Computed values

r²SCAN+rVV10 run on Ag₂F(011̄1)/La₂O₂Te(103) interface (remark: this method failed a lab check: work of separation) finished: work of separation = 1.21 J/m²
r2SCAN meta-GGA run on ReW₉ (P4/mmm, no. 123) finished: shear modulus = 160 GPa, Young's modulus = 414 GPa
r²SCAN+rVV10 with HSE06 band edges run on AlWO₄(201̄) with a BaNbO₃(110) overlayer (remark: this method failed a lab check: a barrier's change between two metals on one substrate) finished: electron barrier = 0.351 eV, hole barrier = 1.98 eV
r²SCAN+rVV10 run on NbSe₂(0001)/TiGe₂(111) interface finished: work of separation = 0.628 J/m², shortest distance across = 2.56 Å, contact potential = 1.31 eV
r²SCAN+rVV10 run on LiZnN(110)/AlAsO₄(011̄2) interface finished: shortest distance across = 1.73 Å
r²SCAN+rVV10 run on Immm V3B4(001) on Pm-3m RuAl(100) finished: work of separation = 8.55 J/m², shortest distance across = 2.27 Å, contact potential = -0.156 eV
r²SCAN+rVV10 run on MgS(100)/ZnAl₂S₄(100) interface finished: work of separation = 0.396 J/m², shortest distance across = 2.42 Å, interface dipole = -0.792 eV
r²SCAN with HSE06 band edges run on α-FeSi2 on ZnTe(001) (remark: this method failed a lab check: a barrier's change between two contacts on one III–V crystal; this method failed a lab check: a barrier's change between two nitrides or other such compounds on Si or Ge) finished: electron barrier = 1.19 eV, hole barrier = 0.768 eV
r2SCAN meta-GGA run on Zr2Te (P-62m), (30-32) surface finished: surface energy = 0.94 J/m²
r²SCAN+rVV10 run on cubic La(111)/CaF₂(111) interface, coincidence cell 2 finished: shortest distance across = 2.51 Å, interface dipole = 1.43 eV
r²SCAN with HSE06 band edges run on Nb on In2AsP(001) (remark: this method failed a lab check: a barrier's change between two contacts on one III–V crystal; this method failed a lab check: a barrier's change between two nitrides or other such compounds on Si or Ge) finished: electron barrier = 0.0299 eV, hole barrier = 0.721 eV
r²SCAN+rVV10 with HSE06 band edges run on Fm-3m PtIn2(111) on F-43m ZnSe(111)A, fit 2 (remark: this method failed a lab check: a barrier's change between two metals on one substrate) finished: electron barrier = 1.16 eV, hole barrier = 1.18 eV
r²SCAN+rVV10 run on α-W(100)/PdGe(101) interface finished: work of separation = 4.11 J/m², shortest distance across = 2.49 Å, contact potential = -0.315 eV
r²SCAN+rVV10 with HSE06 band edges run on LuN(100) deposited on InP(110) finished: valence offset (film less substrate) = 0.415 eV, conduction offset (film less substrate) = 0.0966 eV
r²SCAN+rVV10 run on LaOCl(001)/MgGeP₂(001) interface finished: work of separation = 0.494 J/m², shortest distance across = 2.60 Å, interface dipole = -0.307 eV
r²SCAN+rVV10 run on RbBr(110)/RbLaSe₂(101̄4) interface finished: work of separation = 0.299 J/m², shortest distance across = 3.22 Å, interface dipole = -0.342 eV